Calculated properties

Task: estimate the r²SCAN on HSE06 geometries result for N on Al's site in wurtzite AlN [P63mc] (charge -2, spin 1, about Cs symmetry) (remark: such values missed their lab check; not corrected for spin contamination; values under 150 MHz may be the supercell's).
Answer: zero-field splitting D (spin-spin part only) 36241 MHz and size of the zero-field splitting E (spin-spin part only) 17 MHz

Task: estimate the r²SCAN with half a core hole result for an O atom (neighbours In at 2.13 Å (which has 5 O), In at 2.15 Å (6 O), In at 2.19 Å (5 O), Zn at 2.24 Å (4 O)) in a-InGaZnO (In:Ga:Zn = 10:1:1) (pristine, quenched model 2, 1 eV broadening, energies calibrated against the measured ZnO peak) (remark: such values missed their lab check; a learned potential made the glass).
Answer: onset of the O K-edge absorption (where the cross-section reaches 0.25 Mb) 531.43 eV, centroid of the O K-edge absorption (over 528 to 548 eV) 538.32 eV, peak energy of the O K-edge absorption (1st of 3 peaks) 533.9 eV, peak energy of the O K-edge absorption (2nd of 3 peaks) 538.3 eV and peak energy of the O K-edge absorption (3rd of 3 peaks) 547.2 eV

Q: What does r²SCAN+rVV10 give for wz-ZnO with a cation-site Cd concentration of 25% ((0001) film, +3% epitaxial strain, one Zn36Cd12O48 SQS supercell)?
A: The mean Bader charge of Zn is 1.29 e, the mean Bader charge of Cd is 1.22 e and the mean Bader charge of O is -1.27 e.

Task: estimate the one-shot HSE06 on r²SCAN+rVV10 orbitals and geometries result for a free-standing (11-20) film of 10 cation layers cut from wurtzite (P63mc) GaN (with 3 HF taken up on each face per 29 Å² cell) (remark: not checked against measurements).
Answer: surface energy (mean of both faces, relative to the crystal and free HF at 0 K) -1.07 J/m², energy relative to the bulk wurtzite (P63mc) phase and free HF at 0 K -191.4 meV per cation and energy change from the bare film (per HF taken up, negative if favorable) -1.754 eV